Simulation summary

r²SCAN+rVV10 run on Mg4 Pb1 S3 Se2 (Imm2, #44) finished: E_f = -1.3 eV/atom
rVV10 run on Br1 H3 Sn1 (Cmc2_1, #36) finished: E_f = -0.1 eV/atom
HSE06 run on Ir4MgZnAl2 (I4/mmm) (remark: doubtful: it includes the strain energy of another functional's geometry) finished: E_f = -0.8 eV/atom
MACE-MPA-0 (machine-learned potential) run on As1 N3 Zn2 (Cmc2_1, #36) finished: E_f = 0.0 eV/atom